DFT results

rhombohedral SnPd2Ba in No. 166 by PBEsol+SOC → density of states N(E) averaged over approximately EF ± 0.2 eV 0.609 states/eV per atom
monoclinic CuBrCl in No. 11 by rVV10 → density of states N(E) averaged over approximately EF ± 0.2 eV 0.712 states/eV per atom, spin polarization around the Fermi energy -0.77 %, Voigt–Reuss–Hill shear modulus 8.80 GPa, VRH-averaged elastic modulus E 23.21 GPa, Poisson's ratio (Hill) 0.319
Nb3Ru in Immm by DFT-LDA → density of states N(E) averaged over approximately EF ± 0.2 eV 0.603 states/eV per atom, average electron speed at the Fermi level 5.290 10⁵ m/s
rhombohedral Ga2SeTe2 in No. 166, in the Sb2SeTe2 lattice by r2SCAN+rVV10 → density of states N(E) averaged over approximately EF ± 0.2 eV 0.477 states/eV per atom
orthorhombic TaGe2 in No. 70 by GGA-PBEsol → density of states N(E) averaged over approximately EF ± 0.2 eV 0.393 states/eV per atom, Drude plasma energy ħω_p averaged over directions 4.632 eV, (ρλ)_avg over directions 14.15 10⁻¹⁶ Ω m²
orthorhombic MoTa in No. 67 by r²SCAN → density of states N(E) averaged over approximately EF ± 0.2 eV 0.665 states/eV per atom, average electron speed at the Fermi level 6.105 10⁵ m/s, Drude plasma energy ħω_p averaged over directions 7.351 eV, (ρλ)_avg over directions 6.909 10⁻¹⁶ Ω m²
orthorhombic Ta4GeSn3 in No. 65 by rev-vdW-DF2 → density of states N(E) averaged over approximately EF ± 0.2 eV 0.585 states/eV per atom
orthorhombic MgScTiCSn in No. 47, ε_[010] = +2.25%, uniaxial by GGA-PBEsol → density of states N(E) averaged over approximately EF ± 0.2 eV 0.600 states/eV per atom, energy relative to the unstrained structure 4.596 meV per atom, axial stress under uniaxial loading (tensile positive) 3.802 GPa